First-principles data

Crystal; Symmetry; System; Method; Remark; Formation energy [eV per atom]
ZrMnGe2; P4/nmm; -; r²SCAN; -; -0.53
Zr10Ga6C; P-31m; -; GGA-PBEsol; -; -0.65
TiNbTa4Ni2Al16; Fmm2; -; GGA-PBEsol; -; -0.24
Pt5Se7Te3; Cm; -; r²SCAN; doubtful: it includes the strain energy of another functional's geometry; -0.42
BaTa2Se3S3; Cm; -; r²SCAN; -; -1.22
PdNiCuIn2; P3m1; -; HSE; -; -0.25
VRh4Pt4; I4/mmm; -; r²SCAN; -; -0.31
In2Ga3Al2N7; Cm; -; r²SCAN; -; -0.71
NbWMo; C2/m; -; HSE; doubtful: it includes the strain energy of another functional's geometry; -0.07
Y3RhAlIn2Ge2; Ama2; -; GAM; doubtful: it includes the strain energy of another functional's geometry; -0.53
CaFe2C2; Fddd; -; GGA-PBEsol; -; -0.24
CsPS3; Immm; -; MS1; -; -0.81
Ba3Ag3AuIn2; Cm; -; GGA-PBEsol; -; -0.39
La4Bi2AsN2; C2/m; -; r²SCAN; -; -1.38
V7Si; I4/mmm; -; DFT-LDA; doubtful: it includes the strain energy of another functional's geometry; -0.15
Ti2Co3IrPt2; C2/m; -; MACE-MPA-0 (machine-learned potential); -; -0.54
BaBi2B2O7; R32; -; HSE; -; -2.07
HfZr3Pd4Ge4; Pm; -; r2SCAN+D3(BJ)+SOC; -; -0.96
ThCrS3; Pnma; -; HSE; "not the ground state; doubtful: it includes the strain energy of another functional's geometry"; -1.64
Ti6NbBi; Amm2; -; vdW-DF3-opt2; -; -0.04
Ni2AgSn; Ama2; -; r²SCAN; -; 0.08
NiPd7B4; Cm; -; optB88-vdW; doubtful: it includes the strain energy of another functional's geometry; -0.21
La2RuCo3; P63/mmc; -; HSE; doubtful: it includes the strain energy of another functional's geometry; 0.37
AlB2N3; P63/mcm; two-dimensional (2D) nanosheet, 1 layer thick; HSE; doubtful: it includes the strain energy of another functional's geometry; -1.13
BaMgZnGa2; I-4m2; -; MACE-MPA-0 (machine-learned potential); -; -0.33
SrBiO3; R-3; -; GGA-PBEsol; -; -1.88
W4Os8GaSn3; I4/mmm; -; GGA-PBEsol; -; 0.21
In5AlAs3PSb2; Pm; -; GGA-PBEsol; -; -0.16
V3C; Pnma; -; SevenNet-0 (machine-learned potential); -; -0.42
NaAlPb2O6; R3; -; GGA-PBEsol; -; -1.60
In2SeS; Pmn21; -; MACE-MPA-0 (machine-learned potential); -; -0.49
Mo2W2Cr9; R3m; -; r²SCAN; -; 0.30